{"compound": "H8TiP2F6", "space_group": "P-3m1", "method": "SG4", "remark": "doubtful", "electron effective mass [m_e]": 5.53}